DFT results

1. Ti vacancy on the Si/Ti-terminated (0001) surface of Mn5Si3-type Ti5Si3, unreconstructed surface, lowest-energy termination: RPBE (remark: not checked against measurements; its lowest form is Si vacancy plus Si on Ti's site; uses lower magnetic states in which it wasn't relaxed) effective formation energy (against the bulk, stoichiometric crystal at 300 °C) 1.64 eV
2. freestanding (101)-oriented HfO2 thin film 8 cation layers thick, cut from the ferroelectric orthorhombic Pca2_1 phase, 36 Å² surface cell, each face with 1 O replaced at 2 Cl per O, polar along [001], faces identified by polarization as cut: r2SCAN+rVV10 (remark: not checked against measurements; the film left that phase as it relaxed, and what it became depends on the search) effective coordination number in cation layer 7 (counted from the polarization's positive face) 6.3, effective coordination number in cation layer 8 (counted from the polarization's positive face) 5.8